DFT results

- shorted capacitor of wurtzite Al0.67Sc0.33N (0001) on Ti-ended TiN(111) and under W(110), 8 cation planes thick, ordered alloy with zigzag chains of the rarer cation, rock-salt TiN and bcc W strained to fit the film, abrupt single-domain model, at the top electrode: PBEsol on r2SCAN+rVV10 geometries (remark: the same calculation in r2SCAN+rVV10 missed its lab check; the bottom electrode is strained by up to 5.6%; includes any change in the interface's bonding) electron barrier change ΔΦn upon polarization switching (away from the electrode minus toward it) -0.43 eV
- Si on C's site near the interface of SiO2 on 4H-SiC(11-20), 2.0 Å into the 4H-SiC from interface 1, at a site bonded to 4 Si: HISS (remark: one site in one model; includes a wider rearrangement of the stack; the same calculation in HSE06 missed its lab check) effective correlation energy U_eff at charge state +1 0.08 eV, effective correlation energy U_eff at charge state 0 2.62 eV, effective correlation energy U_eff at charge state -1 0.26 eV
- polar orthorhombic (Pca21) Hf0.5Zr0.5O2 with La on 12.5% of the cation sites and Mo on 6.25% of the cation sites, unstressed, one Hf13Zr13La4Mo2O64 SQS, uniform polarization inversion, SA-type oxygen displacement across the cation planes, Pbcm structure on the path: DFT-PBEsol (remark: the same calculation in r2SCAN+rVV10 missed its lab check; real films switch at far lower fields) Ec (intrinsic, max. path slope, forward) 16.1 MV/cm, intrinsic Ec from the steepest slope of the path (backward) 21.6 MV/cm
- (V_O + 2H) defect near the interface of Al2O3 with the GaN(0001) substrate, 0.8 Å deep in a-Al2O3 on Ga-face GaN (0001), interface 1: HISS (remark: one site in one model; a metastable level in HSE06; the passivant doesn't stay bonded at the defect; the same calculation in HSE06 missed its lab check) thermodynamic charge-state transition energy (+3/+2) from the valence band top of GaN 0.38 eV
- aqueous speciation reaction [WO2(C2H3O2)(OH)(H2O)2] + C2H4O2 = [WO2(C2H4O2)2(OH)2] + H2O, ligand, in any protonation state: acetate: ωB97M-V/SMD//B3LYP-D4 with no outer waters (remark: not checked against measurements, and ωB97M-V/SMD's mean absolute error on binding constants is 9.3 log units) log10(Keq) at T = 25 °C -1.1, standard Gibbs free energy of reaction at 25 °C 6.3 kJ mol⁻¹
- OSiMe3- and OH-terminated amorphous SiO2 (2.1 and 2.1 per nm², respectively), O atom (in C4H13HfO4; bonded to C and Hf; one of 3 alike) of reacted Hf(OMe)4 (turned into C4H13HfO4 (with H from the slab, on O)), at a coverage of 0.69/nm²: r2SCAN+rVV10 (remark: one small patch, and a learned potential made the glass; the surface is metastable, as it has a lower form; other products may be lower) d(O–C) 1.40 Å, d(O–Hf) 1.93 Å, vertical distance above the highest heavy atom of the adsorbate-free surface -1.6 Å
- isolated slab with 6 metal-atom layers built from bulk P42/nmc ZrO2 in the (101) orientation, indexed on a 3.6 × 3.6 × 5.2 Å cell, with 2 H2O taken up on each face, doped with 1 Ti for Zr per 45 Å² cell, dopants in the second cation layer: LDA on r2SCAN+rVV10 geometries (remark: not checked against measurements; sensitive to the arrangement of H) change in vacuum-level offset upon doping (face nearer the dopants minus far face) 0.19 eV
- Al2O3 (amorphous, 7.2 surface OH per nm²), N atom (in a molecule with no bond to the surface; bonded to 3 Si) of intact adsorbed trisilylamine, at a coverage of 0.90/nm²: HSE06 ΔSCF on r2SCAN+rVV10 geometries (remark: not checked against measurements; one small patch, and a learned potential made the glass; the surface is metastable, as it has a lower form) shift in N 1s core ionisation energy relative to nitrogen attached to 3 Si in SiH3(NSi2H6) gas -1.24 eV
- N substituting for O near the interface of Al2O3 on Al0.25Ga0.75N(0001), 0.7 Å from interface 1 into the amorphous Al2O3 layer, Ga-polar Al0.25Ga0.75N(0001) in contact with a-Al2O3, site with 2 Al, 1 Ga nearest neighbours: hybrid DFT (HSE06) (remark: one site in one model; this method missed its lab check) defect transition level above the valence band of Al0.25Ga0.75N for charge 0 → -1, without lattice relaxation after the transition 3.52 eV, Franck-Condon relaxation energy in charge state -1 after the vertical transition from 0 1.08 eV, defect transition level above the valence band of Al0.25Ga0.75N for charge -1 → 0, without lattice relaxation after the transition 1.31 eV, Franck-Condon relaxation energy in charge state 0 after the vertical transition from -1 1.14 eV, mass-weighted atomic displacement on charge capture or emission, ΔQ (0/-1) 2.2 amu^½ Å
- HfZrO4 [Pc], vacancy of O next to a vacancy of Zr, on the O site with 2 Hf + 2 Zr neighbours at a mean 2.19 Å, net spin 0 μB at charge +2 and 1 μB at charge +1, in a metastable form at charge +1: HISS (remark: a lower electronic state was found; one vibration describes it poorly; the host also self-traps holes; such barriers missed their lab check, and real ones can be far lower) classical barrier to hole trapping by the defect in charge state +1, from configuration-coordinate curves 0.58 eV
- wurtzite AlN [P6_3mc, hexagonal], B substitutional on Al neighboring a B substitutional on Al, charge +1, spin 1/2, about C1 symmetry, nucleus: Al with 4 N at 1.85 to 1.96 Å, 1.96 Å from the atom with the most spin: r2SCAN on HSE06 geometries quadrupole coupling constant CQ(²⁷Al) 6.50 MHz, site spin magnetisation (Voronoi-cell integration) -0.001 electrons
- zinc blende AlN doped with 4.17% Sb on the cation sites, zero stress, one Al46Sb2N48 special quasirandom structure (SQS): DFT-PBEsol (remark: not checked against measurements) energy above the wurtzite phase 47.6 meV per formula unit
- gas-phase ligand exchange TiHCpCl2 + SiH4 → TiH2CpCl + SiH3Cl: ωB97X-D3(BJ) length of the first reactant's titanium–chlorine bond undergoing reaction 2.21 Å, first-reactant Mayer bond order for the Ti–Cl bond that undergoes reaction 1.11, Hirshfeld partial charge on the Ti atom of the first reactant 0.33 e, r(Si-H) for the reacting bond of reactant 2 1.48 Å, Mayer bond order in reactant 2 of the Si–H bond involved in the reaction 0.96, Si Hirshfeld charge (reactant 2) 0.29 e
- Zr-O bond breaking by OH⁻(aq) in ZrO2 modeled as a Zr(OH)3-OZr(OH)3 cluster, hydrolysis, 1 extra explicit water, 1 M etchant: r2SCAN-D4/SMD//B3LYP-D4 (remark: this method missed its lab check; the change with temperature is unreliable; the metal has fewer neighbors than in many solids, so may react far more easily than its film; the metal may hold too few waters; with so few waters the barrier may be far off; ωB97M-V's barriers on metals are below measured ones; forms with a further bridge, which can be much lower, were left out) common logarithm of the transition-state theory (TST) rate per bond per second in 1 molar etchant at 80 °C 4.9
- amorphous In-Ga oxide (In:Ga = 3:1), Ga atom (bonded to 5 O at 1.95 to 2.04 Å), defect-free, quenched sample 5: r2SCAN with semicore states (remark: such values missed their lab check; a learned potential made the glass) ⁷¹Ga NMR quadrupolar coupling parameter C_Q 17.0 MHz
- nitrogen vacancy near the Al2SiO5/GaN(0001) interface, 4.1 Å into the GaN from interface 1, the Ga face, (0001), of GaN against Al2SiO5, total charge +2, reaction: H in the N vacancy → the vacancy + H on a nearby anion: r2SCAN + transition-state theory with a kT/h prefactor (remark: one path at one site in one model; not checked against measurements) log₁₀ of the forward reaction rate (s⁻¹) including zero-point energy at 125 °C -14.8, log₁₀ of the forward reaction rate (s⁻¹) including zero-point energy at 400 °C -3.2, log10 k_−1 (k_−1 in s⁻¹, reverse step, ZPE-corrected) at 125 °C -2.8, log10 k_−1 (k_−1 in s⁻¹, reverse step, ZPE-corrected) at 400 °C 3.8